Calculated properties

* aqueous cleavage of the Si-Si bond of SiH-Si at a corner of a ten-atom cage cut from silicon and capped with H, as on a (111) face (a cluster model of silicon) by HF, plus 3 explicit H2O, etchant conc. 1 M, proceeding associatively: r²SCAN-D4/SMD//B3LYP-D4 (remark: this method missed its lab check) Gibbs energy barrier at 25 °C (largest rise from the reactants or any minimum reached first) 129.3 kJ/mol, log10 of the Eyring rate per bond in s⁻¹ (25 °C, 1 mol/L of etchant) -9.9
* amorphous SiO₂ with 4.1 OH/nm², reaction ethanedithiol → C2H5S2* + H* (by S-H scission, opening one of the surface's Si-O bonds; ethanedithiol = 1,2-ethanedithiol), 1.45 nm² of surface per supercell: ωB97M-V//r²SCAN+rVV10 (remark: r2SCAN+rVV10 missed its lab check on barriers; one patch of a glass that a learned potential made; the slab has a lower form) activation barrier (from the adsorbed state) 1.66 eV, transition-state energy (relative to the separated reactants) 0.78 eV
* wurtzite Al0.75Sc0.25N with Ga on 50% of the cation sites, stress-free, one quasi-random Ga24Sc12Al12N48 cell, single domain: DFT-HSE06 (remark: not checked against measurements) elastic constant C11 315 GPa, elastic constant C12 141 GPa, elastic constant C13 121 GPa, elastic constant C33 271 GPa, elastic constant C44 91 GPa
* antiparallel bilayer of CdI2-type PbCl2 on InSe in AbbA BaC stacking, stacking sequence read from the bottom up, capital letters denote anions, lattice-matched by strain: DFT (LDA) (remark: not checked against measurements) calculated band gap 1.4 eV
* the reaction cyclo[C(CHCH3)CHCHCHCH]* → cyclo[C(CHCH2)CHCHCHCH]* + H* on Ru(10-11): optB88-vdW//rev-vdW-DF2 (remark: not checked against measurements) reaction energy (each species adsorbed separately) -0.39 eV
* clean Rh(111) surface, Si atom (in SiH; bonded to H, and to 3 Rh of the surface) of reacted SiH4 (split into SiH (on Rh) and 3 × H (on Rh)), surface concentration Γ = 1.01 nm⁻²: RPBE ΔSCF on r²SCAN+rVV10 geometries (remark: not checked against measurements; other products may be lower) core-level Si 2p3/2 binding-energy shift (relative to Si bonded to 4 H in gaseous SiH4, after adding the adsorbate-free surface's work function) -2.96 eV
* amorphous InGaZnO_x (In/Ga/Zn molar ratio 3/1/1), 12 O atoms (those within 4 Å of the defect) at an O vacancy holding one H (charge +1; as H on metal; the missing O was bonded to 1 In and 3 Zn; nearest metals In at 2.0 Å, Zn at 2.1 Å, Zn at 2.2 Å, Zn at 2.7 Å and Zn at 3.2 Å): DFT-r2SCAN (remark: not checked against measurements; a learned potential made the glass; without the cell's charged background, about 0.2 eV higher per unit of positive charge) mean initial-state O 1s binding-energy shift (relative to the same atoms without the defect) 0.14 eV
* single P-for-Ti substitution 5.1 Å under the mixed Si–Ti termination of TiSi(210), axes b < c < a, P relaxes off the site: BEEF-vdW on rescaled rev-vdW-DF2 geometries (remark: the same calculation in rev-vdW-DF2 missed its lab check on pure metals) substitution energy (P taken from gaseous PH3 minus 3/2 H2, Ti returned to solid Ti) 3.41 eV
* reactant complex (RC) for CH₃CH₂OH + SiCl(OSiH₃)₃ → HCl + Si(OSiH₃)₃(OCH₂CH₃) in the gas phase, singlet; second reactant: a molecular model of a chloride; surface modeled: silica: ωB97X-D3(BJ) H-O distance (bond that the reaction breaks) 0.97 Å, H-O Mayer bond order (bond that the reaction breaks) 0.95, Si-Cl distance (bond that the reaction breaks) 2.06 Å, Si-Cl Mayer bond order (bond that the reaction breaks) 1.09, H-Cl distance (bond that the reaction forms) 2.64 Å, H-Cl Mayer bond order (bond that the reaction forms) 0.03
* Si₃N₄ on polar Al₀.₂₅Ga₀.₇₅N surfaces, N vacancy (charge +1; 1.4 Å into the amorphous Si3N4 from the interface at the N face (000-1) of Al0.25Ga0.75N; nearest its centre are Si at 1.7 Å, Si at 1.7 Å and N at 2.6 Å) in a stack: PBEsol on HSE06 geometries (remark: atoms' shifts narrowly missed their lab check; one small model of the interface; atoms move off their sites) initial-state Si 2p binding-energy shift caused by the defect (one atom 3.0 Å from the defect's centre) 0.43 eV, initial-state N 1s binding-energy shift caused by the defect (one atom 3.1 Å from the defect's centre, the lower in value of 2 sorts there) 0.16 eV, initial-state N 1s binding-energy shift caused by the defect (one atom 3.1 Å from the defect's centre, the higher in value of 2 sorts there) 0.52 eV, initial-state Si 2p binding-energy shift caused by the defect (one atom 3.1 Å from the defect's centre) 0.06 eV, initial-state Ga 2p binding-energy shift caused by the defect (one atom 3.2 Å from the defect's centre) 0.38 eV, initial-state N 1s binding-energy shift caused by the defect (one atom 3.2 Å from the defect's centre) 0.29 eV
* the gas-phase dissociative electron attachment e⁻ + BF2(OH2) → BF(OH2)⁻ (as loosely held pieces) + F: r²SCAN-D4//ωB97X-D3(BJ) (remark: not checked against measurements) thermochemical threshold energy at 0 K 2.71 eV
* amorphous InGaZnO_x (In/Ga/Zn molar ratio 1/2/1), Ga atom (bonded to 5 O; 3.88 Å from the defect) at an O vacancy (charge +2; the missing O was bonded to 3 Ga; nearest metals Ga at 2.5 Å, Ga at 2.6 Å, Ga at 2.8 Å, Zn at 3.5 Å and Ga at 3.6 Å): HSE06 on r²SCAN geometries (remark: such values missed their lab check; a learned potential made the glass; includes a lasting rearrangement of the glass) quadrupole coupling C_Q of ⁷¹Ga -11.6 MHz
* vacuum-separated Hf₀.₅Zr₀.₅O₂ (110) slab containing 8 cation layers and constructed from the monoclinic structure (space group P21/c), alternating Hf and Zr planes, bare surfaces: r²SCAN+rVV10 (remark: not checked against measurements) effective coordination number in cation layer 1 (counted from the face with the higher vacuum level) 5.3, effective coordination number in cation layer 2 (counted from the face with the higher vacuum level) 6.5, effective coordination number in cation layer 3 (counted from the face with the higher vacuum level) 6.7, effective coordination number in cation layer 4 (counted from the face with the higher vacuum level) 6.7, effective coordination number in cation layer 5 (counted from the face with the higher vacuum level) 6.7, effective coordination number in cation layer 6 (counted from the face with the higher vacuum level) 6.7
* bcc Mo Σ3 (111)[11̄0] symmetric tilt grain boundary containing Zn solute, areal solute density 1/0.69 nm⁻²: RPBE (remark: only its sign in r2SCAN was checked against measurements) Rice-Wang change in the work of separation per solute atom (negative if embrittling) (solute left where the cleavage finds it) -0.84 eV
* low-k organosilicate glass (SiCOH) with a 2:3 CH3:Si ratio (Si₂₇C₁₈O₄₅H₅₄ supercell), reaction Si-O + H2O → Si-OH + H-O of one molecule with one Si-O bond, scission of a representative 1.63 Å bond, with 3 O and 1 C around the attacked silicon and 2 Si subtending 145° at the leaving oxygen: PBE0-D3(BJ) on r²SCAN+rVV10 geometries (remark: the glass is a bond-switching model) calculated gap of the cell at Γ (before the molecule comes) 7.91 eV, calculated gap of the cell at Γ (with the molecule beside it, before it reacts) 7.88 eV, calculated gap of the cell at Γ (at the transition state) 7.30 eV, calculated gap of the cell at Γ (in the product) 7.91 eV
* reaction Ir(acac)3* + H* → Ir(acac)2* + Hacac* on Si-terminated IrSi(011) (axes b < a < c), Hacac: acetylacetone (enol), acac: acetylacetonate: optB88-vdW//rev-vdW-DF2 (remark: this method puts whole depositions too far uphill) reaction energy (each species adsorbed separately) -2.76 eV